First-principles data

At the PBEsol at r²SCAN's lattice level, B on the Si site paired with Sc on the Si site (BSi–ScSi) in 4H-SiC (space group P6₃mc) (4H polytype, charge 0, C1 symmetry) shows a mean B–C distance (defect B to 2 C neighbours) of 1.643 angstrom.